Computed values

formula; symmetry; system; functional; remark; substitution energy E_sub [eV]
tetragonal YGe2NbO8; I-4m2, tetragonal; Sb_Ge (site 1 of 2), 1 in every 6 substituted; HSE06; doubtful: it includes the strain energy of another functional's geometry; 3.6
rhombohedral SnCdNa2Cl6; R3, rhombohedral; Se_Cl (site 1 of 2), 1 in every 24 substituted; PET-OMat-S (machine-learned potential); -; 2.3
CdSiP2; I-42d; V substituting for Cd, 1 in 10; HSE06; doubtful: it includes the strain energy of another functional's geometry; -0.4
triclinic Al2Cu8AgPt; P1, triclinic; Li_Ag, 1 in every 4 substituted; PBEsol; -; -0.5